Calculated properties

1. As2 Ga4 In1 P3 (R3m), using the InAl₄As₂P₃ cell parameters: HSE calculated band gap 1.5 eV
2. Al1 La1 S1 Se1 (Pm): GGA-PBEsol calculated band gap 0.2 eV
3. Ag1 B1 Hg2 Se4 (I4̄), -0.8% isotropic strain within the (001) plane: HSE calculated band gap 0.7 eV
4. Hf1 P2 S2 Zr1 (Imm2): v2-sregTM calculated band gap 0.0 eV